Computed values

| Crystal | Symmetry | System | Theory | Remark | Defect formation energy at mid-gap [eV] | Stable charge state q at midgap EF [e] |
|---|---|---|---|---|---|---|
| orthorhombic ZrHfO₄ | Cmmm, no. 65 | Naᵢ defect, each chemical potential set to the energy per atom of the pure element | r2SCAN with HSE06 band edges | a lower state may be missing; not checked against measurements | 0.20 | 1 |